Q: What does r²SCAN-L give for B₄N₂PSb (No. 8) (-1% (100) biaxial strain)?
A: The electronic density of states near the Fermi level (within about 0.2 eV) is 0.125 states/eV per atom.

Q: What does PBEsol give for Y2WMoGe2C (Cm)?
A: The electronic density of states near the Fermi level (within about 0.2 eV) is 0.270 states/eV per atom.